Computed values

compound  symmetry  case  theory  remark  result
ordered Hf2CrZn0.5Cd0.5  No. 47  2 + 2 superlattice  TM  doubtful: it includes the strain energy of another functional's geometry  formation energy 0.00 eV/atom
TbYCuInC  No. 25  2 + 2 superlattice  SevenNet-0 (machine-learned potential)  -  shear modulus (Hill average) 29.42 GPa; Young's modulus (Hill average) 79.01 GPa; Poisson's ratio (Hill average) 0.343; longitudinal speed of sound in a polycrystal 4.156 km/s; transverse speed of sound in a polycrystal 2.032 km/s; elastic Debye temperature 248.6 K